Simulation summary

InGaSSe2 (space group Cc) by N12 (remark: doubtful: it includes the strain energy of another functional's geometry) → ΔH_mix relative to In₂SSe₂ (I41md) and Ga₂SSe₂ (I41md) -1.814 meV per atom
In3GaS2Se4 (space group Cm) by HSE06 (remark: doubtful: it includes the strain energy of another functional's geometry) → ΔH_mix relative to In₂SSe₂ (I41md) and Ga₂SSe₂ (I41md) -0.212 meV per atom